cubic nickel platinum selenide NiPt2Se4 (Fd-3m) by DFT (r2SCAN) -> CIELAB lightness L* 80, CIELAB a* (+ red, − green) -5, b* value 28, C*ab 28
triclinic bis(thiourea) cadmium thiocyanate (P-1) by r2SCAN+rVV10 -> shear modulus μ 9.4 GPa, elastic modulus (E) 24.4 GPa, Poisson's ratio σ 0.31, calculated density 2.19 g/cc, bulk modulus −V(∂P/∂V) 18.7 GPa, elastic anisotropy (universal index) 1.8
monoclinic hafnium tantalum carbide HfTa5C6 (C2/m) by DFT (r2SCAN) -> reflectance trough wavelength 420 nm, reflectance R(λ_dip) 26 %
monoclinic thallium silver plutonium telluride Tl2Ag2PuTe4 (C2/m) by r2SCAN+rVV10 -> electron mass 8° off the a-axis 1.4 m_0, b-axis electron effective mass 2.7 m_0, electron effective mass at 8° from the normal to the ab plane 10 m_0
La3Y3MgS8 (R-3m) by DFT (r2SCAN) -> plasma energy 3.97 eV, Fermi velocity vF (rms) 7.38 ×10⁵ m/s, product of resistivity and mean free path 23.9 ×10⁻¹⁶ Ω m², minimum plasma frequency 3.91 eV, ωp,max 4.00 eV, product of bulk resistivity and mean free path (ρ0λ) along the optimal axis 23.7 ×10⁻¹⁶ Ω m²
K2Cu2MgCl6 (C2/m) by r2SCAN+rVV10 -> electron density-of-states effective mass 0.53 m_0, conduction band effective density of states Nc at room temperature 9.6e+18 per cm³, energy offset of the second conduction band from the first 1.38 eV, effective mass of holes 3.2 m_0, effective hole mass for density of states calculations 5.3 m_0, hole effective density of states (Nv) at room temperature 3e+20 per cm³
La2AgAl3 (P63/mmc) by DFT (r2SCAN) -> number of 5d electrons per lanthanum atom in filled states 2.4, band center ε_5d − EF of occupied La states -1.93 eV, number of 4f electrons per lanthanum atom in filled states 0.2, band center ε_4f − EF of occupied La states -1.29 eV, number of 4d electrons per silver atom in filled states 9.7, band center ε_4d − EF of occupied Ag states -5.23 eV
Sn3(P2O7)2 (P-1) by r2SCAN+rVV10 -> me* 2.00 m_0
Ag3InF8 (P1) by DFT (r2SCAN) -> number of 2p electrons per fluorine atom in filled states 5.6, F 2p-band center vs. VBM (occupied states) -3.58 eV
orthopyroxene-type cobalt metasilicate by r2SCAN+U -> number of 3d electrons per cobalt atom in filled states 7.2, Co 3d-band center vs. VBM (occupied states) -2.51 eV, number of 3p electrons per silicon atom in filled states 0.9, Si 3p-band center vs. VBM (occupied states) -5.67 eV, number of 2p electrons per oxygen atom in filled states 5.2, O 2p-band center vs. VBM (occupied states) -3.95 eV
orthorhombic RhCuZn6 intermetallic (Pmm2) by DFT (r2SCAN) -> volume per atom 13 Å³ per atom
cubic Ti2ReOs intermetallic (Fm-3m) by DFT (r2SCAN) -> volume-specific absorption cross-section σ_abs/V of a small sphere in H₂O (400–700 nm) 8.0 μm²/μm³, volume-specific absorption cross-section σ_abs/V of a small sphere in H₂O (700–1350 nm) 6.1 μm²/μm³